{"compound": "(101)-oriented SiO2 in the alpha-cristobalite phase with 4.9 surface F atoms per nm²", "system": "etch step (*O)3SiF + ClF3(g) → (*O)2SiF2 + *OClF2 (ClF3 breaking the Si-O back bond), supercell cross-section 1.63 nm²", "method": "HSE06-D3(BJ)//r²SCAN+rVV10", "calculated gap between the highest occupied and lowest unoccupied levels of the thin slab with adsorbed products, including surface states [eV]": 4.96}
{"compound": "hydroxylated α-Al2O3(0001), with 15.3 bridging OH per nm²", "system": "reaction O-H* + O-Al(acac)2* → (O)2Al(acac)* + Hacac (later ligand exchange; following O-H* + Al(acac)3 → O-Al(acac)2* + Hacac; the grafted Al is bonded to one O and two OH of the surface), 1.37 nm² cell", "method": "HSE06-D3(BJ)//r²SCAN+rVV10", "calculated energy gap of the unreacted thin slab including surface states [eV]": 4.20, "slab HOMO energy vs. vacuum before reaction [eV]": -5.69, "vacuum-aligned lowest empty level of the slab before the surface reaction [eV]": -1.50, "calculated thin-slab band gap including surface states at the transition state [eV]": 3.92, "calculated thin-slab E_g including surface states after reaction and desorption of any gaseous byproduct [eV]": 4.12, "highest occupied orbital energy E_HOMO of the reacted slab (vacuum level at zero, any gaseous product desorbed) [eV]": -5.80}
{"compound": "clean β-Si3N4(0001) surface", "system": "etch step PF3(g) → F (on 1 Si) + PF2 (on 1 N and 1 Si) (PF3 breaking its P-F bond), supercell cross-section 1.50 nm²", "method": "HSE06-D3(BJ)//r²SCAN+rVV10", "remark": "the surface is metastable, as it has a lower form", "calculated E_gap (thin slab, incl. surface states, before reaction) [eV]": 3.77, "slab HOMO energy vs. vacuum before the reaction step [eV]": -6.76, "LUMO level of the slab before the etch step (E_vac = 0) [eV]": -2.99, "calculated gap between the highest occupied and lowest unoccupied levels of the thin slab with adsorbed products, including surface states [eV]": 3.77}